[HSE06 hybrid DFT] CaAu2Si (R-3m), on the lattice of CaCu2Si: calculated bandgap = 0.00 eV
[r2SCAN meta-GGA] ScZn2Sb (I4/mmm): calculated bandgap = 0.00 eV
[optB88-vdW] Bi2SiO5 (Cmc21), -3% uniaxial strain along [100], other dimensions held: calculated bandgap = 2.62 eV
[HSE06 hybrid DFT] Rh3In (Pm-3m): calculated bandgap = 0.00 eV
[PBEsol+SOC] V₅Co (P4/mmm): calculated bandgap = 0.00 eV
[DFT-LDA] LaIr2Al2 (I4/mmm): calculated bandgap = 0.00 eV
[DFT (PBEsol)] ordered Zn₀.₂₅Cd₀.₇₅S (P6₃mc): calculated bandgap = 1.26 eV
[HSEsol] BeZn₃S₄ (P-43m), uniaxial strain ∥ [001]: -0.8%: calculated bandgap = 3.87 eV